First-principles data

Task: estimate the r2SCAN result for a Zn atom (bonded to 5 O; 3.45 Å from the defect) at an O vacancy holding one H (charge -1; as H on metal; the missing O was bonded to 2 In and 2 Ga; nearest metals Ga at 1.8 Å, Ga at 2.3 Å, In at 2.5 Å, Zn at 3.4 Å and In at 3.5 Å) in a-InGaZnO$_{4}$ cooled at a rate of 270 × 10¹² K/s (remark: such values missed their lab check; a learned potential made the glass; the structure isn't a minimum in HSE06; it may ionize in a larger cell; metals trap two of the electrons, and in HSE06 such forms are almost never as stable as charge +1; includes a lasting rearrangement of the glass).
Answer: ⁶⁷Zn quadrupole coupling C_Q (eQV_zz/h) 24.3 MHz and asymmetry η$_{Q}$ of the quadrupole coupling tensor 0.11

Q: What does r2SCAN give for a Zn atom (bonded to 4 O and 1 H; to 4 O without the defect; 1.84 Å from the defect) at interstitial H (charge -1; as H on metal; nearest metals Zn at 1.7 Å, Zn at 1.8 Å, In at 2.2 Å, Zn at 3.3 Å and Zn at 3.3 Å) in amorphous In-Zn oxide (In:Zn = 1:1) (remark: such values missed their lab check; a learned potential made the glass; usually not the lowest form at this charge; includes a lasting rearrangement of the glass; the sign means little, as η is near 1)?
A: The ⁶⁷Zn quadrupole coupling C_Q (eQV_zz/h) is 26.4 MHz and the asymmetry η$_{Q}$ of the quadrupole coupling tensor is 0.90.

Q: What does HSE06 on r2SCAN geometries give for a Zn atom (neighbours O at 1.93, 1.97 and 2.00 Å; H at 1.65 Å; nearest metal Zn at 2.94 Å; 1.65 Å from the defect) at an O vacancy holding one H (charge -1; as H on metal; the missing O was bonded to 4 Zn; nearest metals Zn at 1.9 Å, Zn at 2.1 Å, Zn at 2.1 Å, Zn at 2.8 Å and Zn at 3.0 Å) in amorphous oxide with a metal composition of In:Ga:Zn = 1:1:4 (remark: such values missed their lab check; a learned potential made the glass; it may ionize in a larger cell; metals trap two of the electrons, and in HSE06 such forms are almost never as stable as charge +1)?
A: The ⁶⁷Zn quadrupole coupling C_Q (eQV_zz/h) is -10.9 MHz and the asymmetry η$_{Q}$ of the quadrupole coupling tensor is 0.50.

Q: What does r2SCAN give for a Zn atom (bonded to 3 O; to 4 O without the defect; 2.61 Å from the defect) at an O vacancy (charge +2; the missing O was bonded to 2 In and 2 Zn; nearest metals Zn at 2.3 Å, In at 2.5 Å, Zn at 2.6 Å, In at 3.1 Å and In at 3.3 Å) in amorphous oxide with a metal composition of In:Ga:Zn = 4:2:3 (remark: such values missed their lab check; a learned potential made the glass)?
A: The ⁶⁷Zn quadrupole coupling C_Q (eQV_zz/h) is 55.0 MHz and the asymmetry η$_{Q}$ of the quadrupole coupling tensor is 0.19.